BaSn(PO4)2 (No. 147), temp. 300 K
functional: r²SCAN
κL ∥ a (within one 100 nm grain): 2.3 W/(m K)
lattice thermal conductivity along the b axis within a single 100 nm grain: 2.3 W/(m K)
c-axis lattice thermal conductivity of a single 100 nm grain: 1.2 W/(m K)

Ag2W2O7 (silver pyrotungstate) (No. 2), electron carriers
functional: HSE06 + spin-orbit coupling
largest ratio of power factor to scattering time at 300 K: 17 ×10¹⁰ W/(m K² s)
largest ratio of power factor to scattering time at 600 K: 32 ×10¹⁰ W/(m K² s)
largest ratio of power factor to scattering time at 900 K: 39 ×10¹⁰ W/(m K² s)

Tb2SnS5 (No. 55)
functional: HSE
intrinsic carrier density at 600 K: 6.2e+15 per cm³
intrinsic carrier density at 900 K: 2.7e+17 per cm³

Rb3K3HgF8 (No. 166)
functional: r²SCAN
frequency of the highest phonon mode: 340 cm⁻¹
phonon band centre: 155 cm⁻¹
Debye temperature from the first moment of the phonon density of states: 296 K
largest gap in the vibrational density of states (VDOS): 22 cm⁻¹
zero-point vibrational energy (ZPVE): 28.7 meV atom⁻¹
heat capacity per unit mass at constant volume and 298 K: 0.488 J g⁻¹ K⁻¹